orthorhombic FeSi2, Be_Si center (site 1 of 2), x_Be = 3.12% | PBEsol | largest on-site spin moment 0.015 μB